Calculated properties

Task: estimate the ωB97X-D3(BJ) result for the ligand-exchange pathway from BBr3 + Si2H6 to BHBr2 + SiH3SiH2Br in the gas phase.
Answer: interatomic distance R(B-H) of the newly created bond in the first product 1.19 angstrom, Mayer bond index for the B-H bond formed in the first product 0.99, Hirshfeld partial charge on the B atom of the first product 0.12 e, newly formed Si–Br bond distance in product 2 2.23 angstrom, MBO of the newly formed Si–Br bond in product 2 1.11 and Hirshfeld (stockholder) charge on the reaction-centre Si of the second product 0.22 e

Q: What does r2SCAN+rVV10 give for a shorted KNbO3-based FeCAP (P4mm phase, (001) orientation) with Rh(001) electrodes (17 cation planes thick, ending in KO, fcc Rh strained to fit the film, abrupt single-domain model) (remark: not checked against measurements; a band edge is near the Fermi level in r2SCAN+rVV10, so carriers may spill into the film)?
A: The out-of-plane polarization of the mid-film structure, evaluated at zero field is 31.7 μC/cm² and the D (mid-film) is 30.8 μC/cm².

Task: estimate the r2SCAN+rVV10 result for MoOCl4 adsorbed on Cu (111), bare (cell footprint 0.88 nm²).
Answer: adsorption energy for molecular (undissociated) adsorption, negative if favourable -3.01 eV

Q: What does ωB97M-V//ωB97X-D3(BJ) give for gaseous BiCl3 (name: bismuth trichloride)?
A: The cation energy change on optimisation from the neutral molecule's geometry is -0.39 eV and the E(anion, optimized) − E(anion, neutral geometry) is -1.59 eV.

Q: What does r2SCAN+rVV10 give for a Si atom (bonded to 2 H and 2 Cl, and to N of the surface) of intact adsorbed SiH2Cl2 on Si(100)-(2×1) slab with one NH2 at the same end of every dimer in a row and one H at the opposite end (areal coverage of 0.85 per square nanometer) (remark: at best metastable, as a reacted form is lower)?
A: The Si-H bond distance is 1.48 angstrom, the shortest Si-Cl bond distance is 2.08 angstrom, the longest Si-Cl bond distance is 2.18 angstrom, the interatomic distance of the Si-N bond (adsorbate to substrate) is 2.11 angstrom and the height relative to the topmost heavy atom of the surface before adsorption is 0.8 angstrom.

Q: What does HSE06 on r2SCAN geometries give for a Ga atom (bonded to 5 O; 3.85 Å from the defect) at an O vacancy (charge 0; the missing O was bonded to 3 Ga; nearest metals Ga at 1.5 Å, Ga at 1.6 Å, Ga at 2.2 Å, Ga at 3.4 Å and Ga at 3.5 Å) in amorphous-phase Ga2O3 (remark: such values missed their lab check; a learned potential made the glass)?
A: The ⁷¹Ga quadrupole coupling constant (C_Q) is -12.3 MHz.

Task: estimate the PBE0-D3(BJ)//ωB97X-D3(BJ) result for the gas-phase ion-pair formation e⁻ + Si(NMe2)3(NEtMe) → Si(NMe2)3⁻ + NEtMe⁺ (rearranged) + e⁻ (remark: not checked against measurements).
Answer: 0 K thermochemical limit for the reaction 8.36 eV

Task: estimate the DFT (r2SCAN) result for an O atom (bonded to 1 In, 1 Ga and 1 Zn; 3.26 Å from the defect) at an O vacancy (charge 0; the missing O was bonded to 1 In and 2 Ga; nearest metals Ga at 1.5 Å, Ga at 1.6 Å, In at 2.7 Å, Zn at 3.3 Å and In at 3.5 Å) in amorphous indium gallium zinc oxide with an atomic ratio of In:Ga:Zn = 1:3:2 (remark: such values missed their lab check; a learned potential made the glass).
Answer: C_Q (e²qQ/h) of ¹⁷O 4.77 MHz and quadrupole asymmetry parameter η 0.63

Q: What does optB88-vdW//rev-vdW-DF2 give for the reaction Al(CH3)F2* → AlF2* + CH3* on Al/Ni-terminated NiAl(110) (remark: this method puts whole depositions too far uphill)?
A: The reaction energy at infinite separation of the adsorbed species is 0.80 eV.

Task: estimate the rev-vdW-DF2//r2SCAN+rVV10 result for an inhibitor layer of pyrrole (bound by pyrrole → C4H4N* + ½ H2) on Mo (110), bare (cell footprint 1.54 nm²) (remark: r2SCAN+rVV10 missed its lab check on layers' densities and losses; the full layer is unfavourable at 200 °C and 100 Pa).
Answer: θ_sat, until sites run out or further molecules gain over 2.0 eV less than the first 4.6 molecules per nm²

Task: estimate the DFT (r2SCAN) result for an O atom (bonded to 3 In; to 3 In and 1 Ga without the defect; 3.00 Å from the defect) at interstitial H (charge -1; as a hydroxyl; nearest metals In at 2.6 Å, In at 2.6 Å, In at 2.6 Å, In at 2.8 Å and In at 3.1 Å) in indium gallium oxide (amorphous, 3 In per 1 Ga) (remark: not checked against measurements; a learned potential made the glass; it may ionize in a larger cell; metals trap two of the electrons, and in HSE06 such forms are almost never as stable as charge +1; includes a lasting rearrangement of the glass; without the cell's charged background, about 0.2 eV higher per unit of positive charge; with the core hole its sign may differ).
Answer: initial-state oxygen 1s core-electron binding energy minus its mean value in the film without defects -0.32 eV and ΔE_B(O 1s, initial state) with respect to the same site in the defect-free cell -0.37 eV

Task: estimate the ωB97M-V/SMD//B3LYP-D4 result for the first transition state in the aqueous cleavage of the Si-C bond of Si(OSiH3)(OH)2-CH3 (a cluster model of a low-k organosilicate) by F⁻ (3 further explicit waters, etchant at 1 mol/L, associative path; at this point: Si-F forms).
Answer: WBI of the Si–C bond to the leaving group 0.80, intrinsic atomic orbital partial charge on the central silicon atom 1.81 e, charge of the departing C atom in the intrinsic atomic orbital basis -0.92 e and Wiberg bond order of the Si–F bond being formed 0.19